Simulation summary

one-shot HSE06 on r²SCAN+rVV10 orbitals and geometries predicts that a free-standing Hf$_{0.5}$Zr$_{0.5}$O$_{2}$ slab (parent phase: monoclinic P21/c, orientation: ($\bar{1}$01), cation layers: 8) (35 Å² in-plane cell with alternate Hf and Zr layers, 1 O replaced by 1 × 2 Cl at each of the two surfaces) (remark: this method missed its lab check; the k-mesh can miss a band edge) has an IE from the bulk valence band edge (two-face mean) of 9.73 eV. r²SCAN+rVV10 predicts that a free-standing ZrO$_{2}$ slab (parent phase: monoclinic P21/c, orientation: ($\bar{1}$11), cation layers: 8) (bare slab, in-plane cell relaxed, areas from the unrelaxed cell) (remark: not checked against measurements; the k-mesh can miss a band edge) has an IP (average of both sides) of 6.89 eV, a mean electron affinity of the two faces of 3.04 eV and a calculated band-gap energy (counting any surface states) of 3.85 eV. r²SCAN+rVV10 predicts that a free-standing HfO$_{2}$ slab (parent phase: monoclinic P21/c, orientation: (110), cation layers: 8) (pristine surface, (2×1) cell) (remark: not checked against measurements; the k-mesh can miss a band edge) has an IP (average of both sides) of 6.09 eV, a mean electron affinity of the two faces of 1.78 eV and a calculated band-gap energy (counting any surface states) of 4.31 eV. one-shot HSE06 on r²SCAN+rVV10 orbitals and geometries gives a freestanding anatase-phase (I41/amd) TiO$_{2}$ nanosheet with (001) faces and 6 cation layers (2×2 lateral supercell (A = 57 Å²), top and bottom surfaces each carrying 3 HCl) (remark: not checked against measurements; sensitive to the arrangement of H; the k-mesh can miss a band edge) an ionization energy (IE) on the side with the higher vacuum energy of 8.47 eV and an ionisation energy on the lower-vacuum-level side of 8.43 eV. r²SCAN+rVV10 predicts that an isolated slab of 6 cation layers cut parallel to the ($\bar{2}$01) plane of β-Ga$_{2}$O$_{3}$ (space group C2/m) (indexed to lattice parameters 12.2, 3.0 and 5.8 Å, clean slab with relaxed in-plane lattice vectors, areas of the bulk-truncated slab) (remark: the same calculation in HSE06 missed its lab check; the k-mesh can miss a band edge) has an IE from the bulk valence band edge (two-face mean) of 8.30 eV. r²SCAN+rVV10 gives a freestanding ZrO$_{2}$ membrane with (101) faces and 6 cation layers, derived from the tetragonal P42/nmc polymorph (indexed on a 3.6 × 3.6 × 5.2 Å cell, bare, doped with 1 Ge for Zr per 45 Å² cell, dopants in the outermost cation layer) (remark: not checked against measurements; the k-mesh can miss a band edge) an E$_{vac}$ − E$_{VBM}$ at the surface closest to the dopants of 7.03 eV, an ionisation potential of the surface furthest from the dopants of 7.02 eV, an electron affinity χ on the dopant side of 2.90 eV, an EA (far face) of 2.90 eV and a calculated band-gap energy (counting any surface states) of 4.12 eV. r²SCAN+rVV10 predicts that an unsupported (100) nanosheet of 8 cation layers taken from cubic rock-salt ZnO (Fm-3m) (adsorbate-free) (remark: not checked against measurements; the k-mesh can miss a band edge) has an IP (average of both sides) of 5.26 eV, a mean electron affinity of the two faces of 3.86 eV and a calculated band-gap energy (counting any surface states) of 1.40 eV.